Computed values

Task: estimate the ωB97X-D3(BJ) result for the gas-phase conversion of TaBr$_{4}$I to TaBr$_{3}$I$_{2}$ via protonolysis by HI with release of HBr.
Answer: length of the new tantalum–iodine bond in the first reaction product 2.60 Å, MBO(Ta–I) for the new bond in the first product 1.28, q_Ta (Hirshfeld, product 1) 0.42 e, d(H–Br) of the new bond in the second product 1.42 Å and H-Br Mayer BO (bond formed, product 2) 0.99